DFT results

## ordered Zn₀.₅Cd₀.₅Se in Pmn2₁
revTPSS results
remark: doubtful: it includes the strain energy of another functional's geometry
ΔH_mix relative to ZnSe (P42/mnm) and CdSe (P42/mnm): 19.40 meV per atom